{"formula": "wurtzite GaN", "sg": "P63mc", "case": "Tc on Ga's site, charge +1, spin 1/2, about Cs symmetry, nucleus: Ga with 4 N at 1.92 to 2.01 Å, 3.12 Å from the atom with the most spin", "xc": "r²SCAN on HSE06 geometries", "remark": "the isotropic part lacks core polarization; in a test radical the isotropic part was over 25% off the all-electron value", "isotropic hf interaction constant a of ⁶⁹Ga [MHz]": 99.1, "dipolar hyperfine coupling T(⁶⁹Ga) (A∥ = A_iso + 2T) [MHz]": 6.81}